DFT results

compound, system, functional, remark, lowest stable charge [e]
Ge (germanium), divacancy (V2), HSE06 hybrid DFT, shallow levels aren't counted, -4
rhombohedral lanthanum aluminium oxide, defect pair of O-site N and Al-site Hf, HSE06 hybrid DFT, shallow levels aren't counted, 0